Formula, Symmetry, System, Theory, Remark, Work function [eV], expt.
LaCo2Zn5, Immm, "(010) slab, film thickness 10.8 Å", BEEF-vdW, -, 4.15, -
Y2Ge5, Pmmn, "(100) slab, film thickness 9.7 Å", r2SCAN, -, 3.98, -
Au5CuBi4, -, "(110) film, about 12 Å thick, with P for the outermost Bi", HSE06, -, 4.67, -
Ta2MoSi2, P4/mbm, "(100) surface, 9.8 Å film", N12, -, 4.22, -
PdIn, -, "slab model of the (001) surface, ~10 Å thick, outermost In replaced by Cd", HSE12s, -, 4.37, -
TaNb2Ru5, Pbam, "(100) slab, film thickness 5.4 Å", HSE06, -, 4.16, -
GdLa2O3, P-3m1, "(10-10) surface, 12.2 Å film", r2SCAN, -, 3.06, -
Sc3Se2S, Immm, "(001) slab, film thickness 17.1 Å", HSE06, -, 3.01, -
Ti8Zn, I4/mmm, "(001) slab, film thickness 7.8 Å", BEEF-vdW, -, 3.87, -
CaMgCu, Pbcm, "(100) slab, film thickness 17.1 Å", vdW-DF2, -, 1.87, -
Co7Pt6, R-3m, "(10-11) surface, 8.1 Å film", PBEsol, -, 5.07, -
bct elemental tin, I4/mmm, "(101) slab, film thickness 10.3 Å", MVS, -, 4.31, "Sn (A5, I41/amd): work function 4.31 eV (photoelectric)"
Pd5Ni7, C2/m, "(100) slab, film thickness 5.8 Å", PBEsol, -, 5.04, -
Ti2VSi2Ge, Cmmm, "(010) slab, film thickness 10.7 Å", r²SCAN+rVV10, -, 3.92, -
ThZn4, I4/mmm, "(100) surface, 4.2 Å film", HSEsol, -, 4.21, -
Ti7Cr6, R-3m, "(10-11) surface, 4.1 Å film", r2SCAN, -, 3.49, -
CaHfIr, P4/nmm, "(100) slab, film thickness 6.7 Å", vdW-DF-C09, -, 2.90, -
PtSn4-type IrSn4, -, "(010) slab, film thickness 23.0 Å", HSE06, -, 4.48, -
CaMnSb2, P4/nmm, "(101) slab, film thickness 11.9 Å", HSE06, not the ground state; doubtful, 4.46, -
ordered Hf0.6Ti0.4S2, -, "phosphorus dopant on a sulfur site (P_S) (site 3 of 5) in a sheet, substitution level 1/20", HSE06, doubtful, 6.52, -
BaPt2Al2, I4/mmm, "(101) slab, film thickness 8.0 Å", LDA, -, 4.30, -
TiNbMoCo, Imm2, "(010) slab, film thickness 6.4 Å", r2SCAN, -, 4.36, -
CaNiIn2, Cmcm, "(001) slab, film thickness 15.0 Å", AM05, -, 3.77, -
PtPdTe3S, P3m1, "two-dimensional crystal, 1 ML", HSE06+D3(BJ), doubtful, 4.21, -